Crystal	Space group	Theory	DOS near EF (about ±0.4 eV) [states/eV per atom]
VNiGa	P63/mmc	r2SCAN+rVV10	0.985